First-principles data

wurtzite GaN with Sc on 8.33% of the cation sites, (0001) film at 0% biaxial strain, one quasi-random Ga44Sc4N48 cell by DFT-r2SCAN (remark: not checked against measurements) -> vL along c at constant D 7.84 km s⁻¹